* diamond cubic Si in Fd-3m, Cr on Si's site, charge -1, spin 3/2, about C3v symmetry, nucleus: Si with 4 Si at 2.36 Å, 3.84 Å from the atom with the most spin, mean of 6 alike: HSE06 hybrid DFT (remark: the isotropic part lacks core polarization) Si-29 contact hyperfine constant -4.36 MHz, A_dip(²⁹Si) (A∥ = A_iso + 2A_dip) -0.22 MHz